{"formula": "SrMnAl6", "sg": "P4/mmm", "xc": "PBEsol", "lattice constant a [Å]": 4.223, "unit-cell edge length c [Å]": 8.737, "mass density [g cm⁻³]": 3.244, "mean nearest-neighbor separation [Å]": 2.638}